Simulation summary

## tetragonal lithium iron arsenide [P4/nmm], neutral Li monovacancy (V_Li), 24-atom cell, μi = μi(pure element)
PET-OMat-S (machine-learned potential) results
defect formation energy: 1.2 eV

## monoclinic CrPb2O5 [C2/m], neutral H in an interstitial position (H_i), 32-atom cell, μi = μi(pure element)
r²SCAN+rVV10 results
remark: doubtful: it includes the strain energy of another functional's geometry
defect formation energy: 0.1 eV

## Ni3Ti-type HfPd3, neutral Pd-on-Hf antisite (Pd_Hf) (site 2 of 2), Hf-rich limit, 32-atom supercell
MACE-MPA-0 (machine-learned potential) results
defect formation energy: 4.3 eV

## monoclinic SiGe5N8 [Pm], neutral Cu in an interstitial position (Cu_i), 28-atom cell, μi = μi(pure element)
PET-OMat-S (machine-learned potential) results
defect formation energy: 2.1 eV

## rock-salt magnesium monosulfide, neutral Mg monovacancy (V_Mg), Mg-rich limit, 54-atom supercell
PBE+D3(BJ) results
remark: doubtful: it includes the strain energy of another functional's geometry
defect formation energy: 5.7 eV

## rhombohedral Zr4WC5 [R-3m], neutral Zr self-interstitial (Zr_i), 30-atom cell, μi = μi(pure element)
DFT-r2SCAN results
remark: doubtful: it includes the strain energy of another functional's geometry
defect formation energy: 6.6 eV

## hexagonal Hf3Ti2Ga3 [P63/mcm], neutral Ti monovacancy (V_Ti), 32-atom cell, μi = μi(pure element)
SevenNet-l3i5 (machine-learned potential) results
defect formation energy: 2.2 eV

## orthorhombic SnSi3O8 [Cmmm], neutral Si monovacancy (V_Si) (site 2 of 2), 24-atom cell, μi = μi(pure element)
DFT-r2SCAN results
defect formation energy: 14.1 eV

## o-hafnium(IV) oxide [Pca21], neutral Hf monovacancy (V_Hf), O-rich limit, 24-atom supercell
AM05 results
remark: doubtful: it includes the strain energy of another functional's geometry
defect formation energy: 5.4 eV

## rhombohedral MgCaO2 [R-3m], neutral Mg monovacancy (V_Mg), 28-atom cell, μi = μi(pure element)
DFT-PBEsol results
defect formation energy: 8.2 eV

## monoclinic TiSn3S4Se4 [C2/m], neutral Sn-on-Se antisite (Sn_Se), 24-atom cell, μi = μi(pure element)
PET-MAD-S 1.6 (machine-learned potential) results
defect formation energy: 1.2 eV

## trigonal SnPt2Se6 [P-3m1], neutral O in an interstitial position (O_i), 36-atom cell, μi = μi(pure element)
MACE-MPA-0 (machine-learned potential) results
remark: doubtful: it includes the strain energy of another functional's geometry
defect formation energy: -0.2 eV

## cubic Ni6MnSe8 [Fm-3m], neutral Se monovacancy (V_Se) (5-fold site), 30-atom cell, μi = μi(pure element)
DFT-PBE results
defect formation energy: 1.4 eV

## hexagonal Hf5Ga3 [P63/mcm], neutral Hf-on-Ga antisite (Hf_Ga), Ga-rich limit, 32-atom supercell
MACE-MPA-0 (machine-learned potential) results
defect formation energy: 3.0 eV

## InGaAl2O6 [R3], neutral Ga-on-Al antisite (site 2 of 2), 40-atom cell, from the pure elements
PW91 results
remark: doubtful: it includes the strain energy of another functional's geometry
defect formation energy: 3.0 eV

## HgZnSeTe [P3m1], neutral Hg interstitial, 36-atom cell, from the pure elements
DFT-r2SCAN results
defect formation energy: 1.7 eV